Calculations on a wurtzite Al₀.₈₆B₀.₁₄N(0001) slab between two MoSi₂(110) contacts held at equal potential (8 cation planes thick, ordered alloy with zigzag chains of the rarer cation, tetragonal MoSi2 strained to fit the film, abrupt single-domain model, at the interface that the polarization points away from) with r2SCAN+rVV10 (remark: not checked against measurements; an electrode reconstructed) yield an interfacial N–Si contact density (N in the film, Si in the electrode) of 7.2 per nm², a shortest N(film)–Si(electrode) distance of 1.83 Å, a mean contact distance between the film's nitrogen and the electrode's silicon atoms of 1.93 Å, an interfacial N–Mo contact density (N in the film, Mo in the electrode) of 9.0 per nm², a shortest N(film)–Mo(electrode) distance of 2.30 Å and a mean contact distance between the film's nitrogen and the electrode's molybdenum atoms of 2.46 Å.